DFT results

At the r2SCAN+rVV10 level, C11H15CuN3O5 (space group P-1) shows a V/N of 8.9 Å3/atom.